Calculated properties

RbZnPuF6 in Imma was studied in r²SCAN+U, where its abs(CQ) for Zn equals 19.0 MHz and its highest nuclear quadrupole resonance frequency of zinc equals 5.70 MHz.
CaNi4Si2 in I4/mcm was studied in r2SCAN, where its abs(CQ) for Ni equals 16.0 MHz, its highest nuclear quadrupole resonance frequency of nickel equals 8.02 MHz, its silicon electric field gradient (Vzz) equals -2.47 ×10²¹ V/m² and its EFG asymmetry (Si) equals 0.99.
ScMoO2 in C2/c was studied in r²SCAN+U, where its abs(CQ) for Mo equals 9.24 MHz, its highest nuclear quadrupole resonance frequency of molybdenum equals 2.77 MHz, its oxygen electric field gradient (Vzz) equals 2.45 ×10²¹ V/m², its EFG asymmetry (O) equals 0.08, its abs(CQ) for O equals 1.52 MHz and its highest nuclear quadrupole resonance frequency of oxygen equals 0.455 MHz.
SrAuAl in P-6m2 was studied in r2SCAN, where its abs(CQ) for Al equals 10.8 MHz and its highest nuclear quadrupole resonance frequency of aluminum equals 3.24 MHz.
Within r2SCAN, Hf2Zr3TaN6 in C2/m is found to have an abs(CQ) for Ta of 84.7 MHz and a highest nuclear quadrupole resonance frequency of tantalum of 17.1 MHz.
Within r2SCAN, SrZn4Ga3 in P4/mmm is found to have an abs(CQ) for Zn of 4.77 MHz and a highest nuclear quadrupole resonance frequency of zinc of 1.38 MHz.
Sr3CaBr8 in R-3m was studied in r²SCAN+rVV10, where its abs(CQ) for Ca equals 1.11 MHz and its highest nuclear quadrupole resonance frequency of calcium equals 0.238 MHz.
Within r2SCAN, Hf2BBi in P6_3/mmc is found to have an abs(CQ) for B of 0.094 MHz, a highest nuclear quadrupole resonance frequency of boron of 0.047 MHz, a bismuth electric field gradient (Vzz) of -62.1 ×10²¹ V/m², an EFG asymmetry (Bi) of 0.00, an abs(CQ) for Bi of 634 MHz and a highest nuclear quadrupole resonance frequency of bismuth of 106 MHz.